{"compound": "LaZn2GaGe", "space_group": "Cmme", "system": "Al substituting for Ge, 1 in 6", "method": "HSEsol", "DOS near E_F (about ±0.4 eV) [states/eV per atom]": 0.179}
{"compound": "LaPdTl intermetallic", "space_group": "P31m", "method": "HSE06", "DOS near E_F (about ±0.4 eV) [states/eV per atom]": 0.536}
{"compound": "Ba2Zn6Sn3 intermetallic", "space_group": "P31m", "system": "neutral V_{Zn} (7-fold site), supercell of 33 atoms", "method": "AM05", "remark": "doubtful: the average over energy may be far from the value at the Fermi level itself, and can even change the other way", "DOS near E_F (about ±0.4 eV) [states/eV per atom]": 0.324}
{"compound": "beta-ZrSi", "space_group": "Cmcm", "system": "Al substituting for Si, 1 in 12", "method": "r2SCAN-L", "DOS near E_F (about ±0.4 eV) [states/eV per atom]": 0.331}
{"compound": "Ba2HfTaO6", "space_group": "Fm-3m", "system": "Cs substituting for Ba, 1 in 8", "method": "r2SCAN+SOC", "DOS near E_F (about ±0.4 eV) [states/eV per atom]": 0.175}
{"compound": "Cd2Au2InSn intermetallic", "space_group": "P-4m2", "method": "HSE06", "DOS near E_F (about ±0.4 eV) [states/eV per atom]": 0.295}
{"compound": "Cu3ZnTe4 (copper zinc telluride)", "space_group": "P-43m", "system": "neutral O_{i}, supercell of 32 atoms", "method": "r2SCAN+D4", "DOS near E_F (about ±0.4 eV) [states/eV per atom]": 0.517}
{"compound": "NbS (niobium sulfide)", "space_group": "P-3m1", "method": "HSE12s", "DOS near E_F (about ±0.4 eV) [states/eV per atom]": 0.501}
{"compound": "Zr2TaSe2S3Te", "space_group": "Cm", "method": "rVV10", "DOS near E_F (about ±0.4 eV) [states/eV per atom]": 0.418, "shear modulus (VRH average) [GPa]": 21.75, "Hill-averaged Young's modulus [GPa]": 54.09, "largest normal-mode wavenumber at the simulation cell's Brillouin-zone center [cm⁻¹]": 312.6, "mixing energy relative to Zr2TaSe5Te and Zr2TaS5Te in the Cm structure [meV/atom]": -6.595, "Poisson's ratio (Hill)": 0.243}
{"compound": "BaPtBi intermetallic", "space_group": "P-6m2", "method": "MS1", "DOS near E_F (about ±0.4 eV) [states/eV per atom]": 0.647}
{"compound": "Ni3Cu3S8", "space_group": "R-3m", "system": "Li substituting for Cu (6-fold site), 1 in 6", "method": "HSEsol", "DOS near E_F (about ±0.4 eV) [states/eV per atom]": 0.317}
{"compound": "Ti4Ru2NiAl9 intermetallic", "space_group": "P4mm", "system": "Mn_{Ti} (site 4 of 4), 1 of 8 replaced", "method": "HSE06", "remark": "doubtful: the cells may be in different spin or electronic states, so their differences needn't come from the stated change", "DOS near E_F (about ±0.4 eV) [states/eV per atom]": 0.383, "DOS spin polarization near E_F [%]": 5.46, "M_tot per cell [Bohr magnetons]": 6.846}
{"compound": "HfTi4NbN6 (hafnium titanium niobium nitride)", "space_group": "Pm", "system": "neutral V_{N} (next to 1 Nb and 5 Ti), supercell of 24 atoms", "method": "PBEsol", "DOS near E_F (about ±0.4 eV) [states/eV per atom]": 0.412}
{"compound": "SrPd2GeP", "space_group": "I4mm", "system": "neutral V_{Ge}, supercell of 25 atoms", "method": "r2SCAN", "DOS near E_F (about ±0.4 eV) [states/eV per atom]": 0.413}
{"compound": "Y5Ge6", "space_group": "Cmmm", "system": "Si substituting for Ge (9-fold site), 1 in 18", "method": "LDA", "DOS near E_F (about ±0.4 eV) [states/eV per atom]": 0.464}
{"compound": "Ta2W2Se7Te", "space_group": "Pm", "system": "Nb substituting for Ta (next to 6 Se), 25% Nb", "method": "HSE06+D3(BJ)", "remark": "doubtful: the cells may differ in a second way, such as a distortion that only some of them made, so their differences needn't come from the stated change", "DOS near E_F (about ±0.4 eV) [states/eV per atom]": 0.283}
{"compound": "Cu4GaGe", "space_group": "Imma", "method": "r2SCAN+D3(BJ)", "DOS near E_F (about ±0.4 eV) [states/eV per atom]": 0.215}
{"compound": "Ge2SbSe3", "space_group": "P21/m", "method": "LDA", "DOS near E_F (about ±0.4 eV) [states/eV per atom]": 0.219}
{"compound": "MgScPdNi intermetallic", "space_group": "F-43m", "system": "neutral V_{Pd}, supercell of 32 atoms", "method": "PBEsol", "DOS near E_F (about ±0.4 eV) [states/eV per atom]": 0.620}
{"compound": "NaLaFeWO6", "space_group": "P21", "system": "Ca substituting for La, 1 in 4", "method": "r2SCAN", "DOS near E_F (about ±0.4 eV) [states/eV per atom]": 0.153, "DOS spin polarization near E_F [%]": -100, "M_tot per cell [Bohr magnetons]": 17, "max. atomic spin moment m_s [Bohr magnetons]": 3.744}
{"compound": "Ti2AlC MAX phase", "space_group": "P6_3/mmc", "method": "optB88-vdW", "DOS near E_F (about ±0.4 eV) [states/eV per atom]": 0.403}
{"compound": "ordered Sn0.5Ge0.5", "space_group": "Cm", "system": "Si_{Ge} (site 4 of 4), 1 of 16 replaced", "method": "r2SCAN+SOC", "DOS near E_F (about ±0.4 eV) [states/eV per atom]": 0.107}
{"compound": "CaPdIn5 intermetallic", "space_group": "P4/mmm", "system": "neutral V_{Pd}, supercell of 28 atoms", "method": "HSE06", "DOS near E_F (about ±0.4 eV) [states/eV per atom]": 0.324}
{"compound": "Hf4CoAg intermetallic", "space_group": "P4/mmm", "method": "PBEsol+SOC", "DOS near E_F (about ±0.4 eV) [states/eV per atom]": 0.729, "max. atomic spin moment m_s [Bohr magnetons]": 0.651, "largest orbital moment magnitude on any atom [Bohr magnetons]": 0.045}
{"compound": "HfZr2PtTe8 (hafnium zirconium platinum telluride)", "space_group": "P3m1", "system": "neutral V_{Zr} (site 2 of 2), supercell of 36 atoms", "method": "r2SCAN+D3(BJ)+SOC", "remark": "doubtful: the cell's symmetry or starting geometry may have kept it from a lower structure", "DOS near E_F (about ±0.4 eV) [states/eV per atom]": 0.331}
{"compound": "Y4SiAsS2", "space_group": "P2/m", "method": "r2SCAN", "remark": "doubtful", "DOS near E_F (about ±0.4 eV) [states/eV per atom]": 0.214}
{"compound": "Ta2CrMn3 intermetallic", "space_group": "R-3m", "system": "Mo_{Ta}, 1 of 8 replaced", "method": "r2SCAN+rVV10", "remark": "doubtful", "DOS near E_F (about ±0.4 eV) [states/eV per atom]": 0.750, "DOS spin polarization near E_F [%]": 19.91, "M_tot per cell [Bohr magnetons]": 18.81, "max. atomic spin moment m_s [Bohr magnetons]": 2.319}
{"compound": "Ba3TaSn2O9", "space_group": "P2/m", "system": "neutral Ba vacancy (site 1 of 2), 30-atom cell", "method": "r2SCAN", "DOS near E_F (about ±0.4 eV) [states/eV per atom]": 0.000}
{"compound": "Pd2AgSn intermetallic", "space_group": "P4/mmm", "system": "neutral He_{i}, supercell of 32 atoms", "method": "PBEsol", "DOS near E_F (about ±0.4 eV) [states/eV per atom]": 0.450}
{"compound": "PuRu3C (plutonium ruthenium carbide)", "space_group": "Pm-3m", "system": "Hf_{Pu}, with 25% hafnium", "method": "vdW-DF2", "DOS near E_F (about ±0.4 eV) [states/eV per atom]": 1.021, "DOS spin polarization near E_F [%]": 60.34, "M_tot per cell [Bohr magnetons]": 12.04, "max. atomic spin moment m_s [Bohr magnetons]": 4.390}
{"compound": "Ti4GaGeN2", "space_group": "P-6m2", "method": "LDA", "DOS near E_F (about ±0.4 eV) [states/eV per atom]": 0.498}
{"compound": "CaY2Al9 intermetallic", "space_group": "R-3m", "method": "PBEsol", "DOS near E_F (about ±0.4 eV) [states/eV per atom]": 0.458}